With r2SCAN shifted to the HSE06 gap + SOC, we obtain for Pb2GeI6 (R-3m) a long-wavelength refractive index of 2.64, an ε$_{∞}$ of 6.99, a real refractive index (589 nm) of 3.02, a long-wavelength refractive-index anisotropy of 0.086, a birefringence (λ = 589 nm) of 0.208 and a direct optical absorption onset E$_{onset}$ at 1 μm⁻¹ of 2.25 eV.